According to transition-state theory on PBE0-D3(BJ), the gas-phase reaction TaEt5 + H2S → TaEt4(SH) + C2H6 (remark: not checked against measurements; the barrier from the reactants' complex may be much higher) has a log10 of the reaction frequency per molecule (s⁻¹) in 100 Pa of co-reactant at 200 °C of -0.7, a log10 of the reaction frequency per molecule (s⁻¹) in 100 Pa of co-reactant at 300 °C of -0.3 and a log10 of the reaction frequency per molecule (s⁻¹) in 100 Pa of co-reactant at 400 °C of -0.1. At the transition-state theory on ωB97M(2)//PBE0-D3(BJ) level, the gas-phase reaction Mo(OiPr)6 + NH3 → Mo(NH2)(OiPr)5 + iPrOH (remark: not checked against measurements; the barrier from the reactants' complex may be much higher) shows a log10 of the reaction frequency per molecule (s⁻¹) in 100 Pa of co-reactant at 200 °C of -9.9, a log10 of the reaction frequency per molecule (s⁻¹) in 100 Pa of co-reactant at 300 °C of -8.0 and a log10 of the reaction frequency per molecule (s⁻¹) in 100 Pa of co-reactant at 400 °C of -6.6. At the transition-state theory on ωB97M-V//PBE0-D3(BJ) level, the gas-phase reaction CoF2 + H2 → CoHF + HF (remark: not checked against measurements; the saddle lies below the separated products; oxidative addition wasn't searched) shows a log10 of the reaction frequency per molecule (s⁻¹) in 100 Pa of co-reactant at 200 °C of -5.0, a log10 of the reaction frequency per molecule (s⁻¹) in 100 Pa of co-reactant at 300 °C of -3.2 and a log10 of the reaction frequency per molecule (s⁻¹) in 100 Pa of co-reactant at 400 °C of -2.0. At the transition-state theory on CCSD(T)//PBE0-D3(BJ) level, the gas-phase reaction MoBr5 + NH3 → MoBr4(NH2) + HBr (remark: not checked against measurements; the barrier from the reactants' complex may be much higher) shows a log10 of the reaction frequency per molecule (s⁻¹) in 100 Pa of co-reactant at 200 °C of -2.5, a log10 of the reaction frequency per molecule (s⁻¹) in 100 Pa of co-reactant at 300 °C of -1.8 and a log10 of the reaction frequency per molecule (s⁻¹) in 100 Pa of co-reactant at 400 °C of -1.2. According to transition-state theory on ωB97M-V//PBE0-D3(BJ), the gas-phase reaction MoEt6 + H2O → MoEt5(OH) + C2H6 (remark: not checked against measurements; the barrier from the reactants' complex may be much higher) has a log10 of the reaction frequency per molecule (s⁻¹) in 100 Pa of co-reactant at 200 °C of -5.8, a log10 of the reaction frequency per molecule (s⁻¹) in 100 Pa of co-reactant at 300 °C of -4.4 and a log10 of the reaction frequency per molecule (s⁻¹) in 100 Pa of co-reactant at 400 °C of -3.3. At the transition-state theory on r²SCAN-D4//PBE0-D3(BJ) level, the gas-phase reaction RuF3 + NH3 → RuF2(NH2) + HF (remark: not checked against measurements; the saddle lies below the separated products; a ground state's spin is unsure; the reactants first form a complex; the products need a change of spin; the barrier from the reactants' complex may be much higher) shows a log10 of the reaction frequency per molecule (s⁻¹) in 100 Pa of co-reactant at 300 °C of 6.9 and a log10 of the reaction frequency per molecule (s⁻¹) in 100 Pa of co-reactant at 400 °C of 6.3. According to transition-state theory on ωB97M-V//PBE0-D3(BJ), the gas-phase reaction WO2I2 + NH3 → WO2I(NH2) + HI (remark: not checked against measurements; the barrier from the reactants' complex may be much higher) has a log10 of the reaction frequency per molecule (s⁻¹) in 100 Pa of co-reactant at 200 °C of -5.5, a log10 of the reaction frequency per molecule (s⁻¹) in 100 Pa of co-reactant at 300 °C of -4.1 and a log10 of the reaction frequency per molecule (s⁻¹) in 100 Pa of co-reactant at 400 °C of -3.1. According to transition-state theory on r²SCAN-D4//PBE0-D3(BJ), the gas-phase reaction Al(iPr)3 + HF → Al(iPr)2F + C3H8 (remark: not checked against measurements; the reactants first form a complex; the barrier from the reactants' complex may be much higher) has a log10 of the reaction frequency per molecule (s⁻¹) in 100 Pa of co-reactant at 200 °C of 6.3, a log10 of the reaction frequency per molecule (s⁻¹) in 100 Pa of co-reactant at 300 °C of 5.6 and a log10 of the reaction frequency per molecule (s⁻¹) in 100 Pa of co-reactant at 400 °C of 5.1.